ZnIn2SeS3 (P2/m)
functional: ensemble Monte Carlo (on r2SCAN's valleys corrected by HSE06)
relative decrease in electron velocity between the peak-velocity field and twice that field: 24 %
peak electron drift velocity: 1.25 10⁷ cm/s
field strength at which the electron drift velocity rises to 90% of its maximum: 35 kV/cm
longitudinal electron mobility (∥ E, Monte Carlo): 440 cm² V⁻¹ s⁻¹
field E_peak of maximum electron drift velocity: 49 kV/cm
average carrier energy for electrons under a 100 kV/cm applied field: 0.297 eV

Re4Al3 (No. 148), (11-20) surface plane
functional: r²SCAN
surface energy σ: 2.07 J/m2

LaTiO2N (No. 24), gap: HSE06, wavelength: 589, thickness: 500
functional: r2SCAN with independent particles and HSE06's gap, where absorption reaches 1 per μm
remark: by direct transitions alone, 0.03 eV above the indirect gap
photon energy at which the absorption coefficient reaches 1 μm⁻¹: 2.32 eV

Cd4SbPI2 (No. 7), temperature: 300
functional: Boltzmann equation in r2SCAN+rVV10
mean relative spectral width of the phonon modes at 300 K from Boltzmann transport theory at the r²SCAN level: 8.50 %